Calculated properties

DFT-LDA gives Hf4MoN3 in P63/mmc (remark: doubtful: it includes the strain energy of another functional's geometry) a formation energy of -1.55 eV/atom.
PBEsol+D3 predicts that BaCaAsH in P63mc has a formation energy of -0.92 eV/atom.
DFT-LDA gives Sc2SbSe in R-3m (remark: doubtful: it includes the strain energy of another functional's geometry) a formation energy of -1.39 eV/atom.
DFT (PBEsol) predicts that La2MnO4 in Fmmm (remark: doubtful: it relaxed to a cell whose proportions differ from the given one's by over 8%) has a formation energy of -2.85 eV/atom.
HSE06 hybrid DFT gives BaMg2 in C2/c (remark: doubtful: it includes the strain energy of another functional's geometry) a formation energy of -0.05 eV/atom. In the lab, BaMg2 (β) shows a formation enthalpy of -6.3 kJ/mol.
r2SCAN meta-GGA gives LaZn2Si2N in P4/mmm (remark: doubtful: it includes the strain energy of another functional's geometry) a formation energy of -0.21 eV/atom.
optB88-vdW gives VSSe in Cm (remark: doubtful: it includes the strain energy of another functional's geometry) a formation energy of -1.01 eV/atom.
rev-vdW-DF2 predicts that TiPt2S2Se4 in P3m1 has a formation energy of -0.68 eV/atom.
DFT (PBEsol) gives Cs2AuI3Br2 in P-1 a formation energy of -1.08 eV/atom.
MACE-MPA-0 (machine-learned potential) gives TiZrN2 in P-6m2 a formation energy of -1.65 eV/atom.
SevenNet-l3i5 (machine-learned potential) predicts that AsCu3 in Pm-3m has a formation energy of 0.05 eV/atom. As measured, AsCu3 (phase not stated) has a formation enthalpy of -2.8 kcal/mol (298 K).
r²SCAN+SOC predicts that MgY2Pd3 in P4/mmm has a formation energy of -0.83 eV/atom.